DFT results

At the HSE06 level, trigonal Nb<sub>2</sub>Ru (P-3m1) shows a bulk modulus of 240 GPa.
According to MACE-MPA-0 (machine-learned potential), Ba6Bi3N2 (I4/mmm) has an elastic constant C44 of 11.31 GPa, a Poisson's ratio (Hill average) of 0.210, a longitudinal speed of sound in a polycrystal of 2.414 km/s, a transverse speed of sound in a polycrystal of 1.463 km/s and an elastic Debye temperature of 139.7 K.
At the optB88-vdW level, WMoIr2Ru4 (Amm2) (on the lattice of WMoIr2Co4) shows a density of states within about 0.2 eV of the Fermi level of 0.562 states/eV per atom.
At the r2SCAN level, trigonal Bi<sub>2</sub>GeN<sub>2</sub>O<sub>2</sub> (P-3m1) shows a volume of 17 Å³/atom.